{"compound": "Ba5Bi3O", "space_group": "Fmmm", "system": "neutral O monovacancy, relative to the pure elements, supercell of 36 atoms", "method": "MACE-MPA-0 (machine-learned potential)", "remark": "doubtful", "defect formation energy [eV]": 5.18}
{"compound": "BaBPO5", "space_group": "P3121", "system": "N substituting for O (next to 1 B and 1 P), 1 in 15", "method": "BLYP", "computed widest gap near the Fermi level [eV]": 4.952, "computed gap between filled and empty levels [eV]": 0.933}
{"compound": "ScAlGe", "space_group": "I4/mmm", "method": "r2SCAN+rVV10", "density of states within about 0.2 eV of the Fermi level [states/eV per atom]": 0.374}
{"compound": "W5Mo3", "space_group": "Pmm2", "system": "neutral Mo vacancy (next to 2 Mo and 6 W), 32-atom cell", "method": "HSEsol", "density of states within about 0.4 eV of the Fermi level [states/eV per atom]": 0.388}
{"compound": "SnSi2", "space_group": "Pm", "system": "substitutional Sb on the Sn site (site 3 of 4), 1 out of 8", "method": "r2SCAN", "computed gap between filled and empty levels [eV]": 0.000}
{"compound": "SrY4Se5", "space_group": "C2/m", "method": "PET-OMat-S (machine-learned potential)", "shear modulus (Hill average) [GPa]": 29.16, "Young's modulus (Hill average) [GPa]": 76.00, "Poisson's ratio (Hill average)": 0.303, "longitudinal speed of sound in a polycrystal [km/s]": 4.328, "transverse speed of sound in a polycrystal [km/s]": 2.300, "elastic Debye temperature [K]": 260.8}
{"compound": "TiO2 (titanium dioxide)", "space_group": "Pnma", "system": "(001)-oriented surface, d_slab = 9.0 Å", "experiment": "TiO2 (phase not stated): electron affinity = 4.1 eV (from conduction band minimum versus vacuum)", "method": "WC", "electron affinity [eV]": 4.12}
{"compound": "CuAu-ordered CuInS2", "space_group": "P-4m2", "system": "Sb substituting for In, 1 in 8", "method": "r2SCAN", "substitution energy [eV]": 2.26}
{"compound": "SmMoO4", "space_group": "I41/amd", "method": "HSE06", "net moment [μB per atom]": 1.00}
{"compound": "KNaEuNbO5", "space_group": "P4/nmm", "method": "HSE06", "computed band gap [eV]": 3.60}
{"compound": "YWN3", "space_group": "Pmc2_1", "system": "neutral interstitial N, relative to the pure elements, supercell of 30 atoms", "method": "r2SCAN+D3(BJ)", "remark": "doubtful: it includes the strain energy of another functional's geometry", "defect formation energy [eV]": 2.77}
{"compound": "HfSe", "space_group": "I4_1md", "system": "substitutional I on the Se site, 1 out of 18", "method": "SCAN+rVV10", "remark": "doubtful: it includes the strain energy of another functional's geometry", "substitution energy [eV]": 3.16}
{"compound": "Cd4Hg3Se3Te4", "space_group": "Cm", "system": "neutral Te monovacancy (site 4 of 4), 42-atom simulation cell", "method": "MS-B86bl", "computed gap between filled and empty levels [eV]": 0.060}
{"compound": "V3N2", "space_group": "R-3c", "system": "neutral N monovacancy, 40-atom simulation cell", "method": "r2SCAN", "mean outward shift of the defect site's first shell of neighbours [Å]": -0.015, "largest shift of a host atom [Å]": 0.123}
{"compound": "Sc3GaN4", "space_group": "C2/m", "system": "(010) surface, 7.8 Å film", "method": "HSE06", "mean distance to the nearest neighbour [Å]": 2.055, "distance between the film's outermost nuclei [Å]": 6.181, "shortest distance between two atoms [Å]": 1.926}
{"compound": "Ag6Mo2O7F3Cl", "space_group": "P3m1", "method": "GW (G0W0@r2SCAN)", "computed widest gap near the Fermi level [eV]": 2.891, "computed gap between filled and empty levels [eV]": 2.891}
{"compound": "Au2ZnGa2", "space_group": "P-3m1", "method": "r2SCAN", "energy of formation [eV per atom]": -0.17}
{"compound": "ScCu8Sn3", "space_group": "P3m1", "system": "neutral Sn on the Cu site (site 2 of 4), 36-atom simulation cell", "method": "r2SCAN", "mean outward shift of the defect site's first shell of neighbours [Å]": 0.098, "largest shift of a host atom [Å]": 0.270}
{"compound": "LaVO3 (lanthanum vanadite)", "system": "slab cut parallel to the (100) plane, ~8 Å thick", "method": "r2SCAN", "remark": "not the ground state", "largest spin moment on one atom [μB]": 1.608}
{"compound": "Ag5Al", "space_group": "P-62m", "system": "(10-10)-oriented surface, d_slab = 12.8 Å", "method": "HSEsol", "computed band gap [eV]": 0.00}
{"compound": "BiSb7", "space_group": "R3m", "method": "PET-OMAD-S (machine-learned potential)", "volume [Å³ per atom]": 30.5}
{"compound": "ScAuSnS4", "space_group": "Imma", "method": "LDA", "remark": "doubtful: it includes the strain energy of another functional's geometry", "energy of formation [eV per atom]": -0.92}
{"compound": "Mg2VIn3S8", "space_group": "R-3m", "system": "neutral Mg interstitial, 28-atom cell, from the pure elements", "method": "PBEsol", "defect formation energy [eV]": -1.20}
{"compound": "NbMoPd4", "space_group": "Pmmm", "system": "(110)-oriented surface, d_slab = 9.0 Å", "method": "PBEsol", "surface energy [J/m²]": 2.13}